compound	symmetry	method	theoretical band gap Eg [eV]
trigonal Co3Pd2Fe3	P3m1	r²SCAN+rVV10	0.00